Computed values

cubic La2 Mg1 Zn1 (Fm-3m, No. 225); PET-MAD-S 1.6 (machine-learned potential); longitudinal speed of sound in a polycrystal 3.032 km/s; transverse speed of sound in a polycrystal 1.410 km/s; elastic Debye temperature 154.3 K